Calculated properties

compound, symmetry, case, functional, electron affinity χ [eV]
BeZn3S2Se2, R3m, "(11-20) surface, film 3.8 angstroms in thickness", r2SCAN+D3(BJ)-ATM, 2.86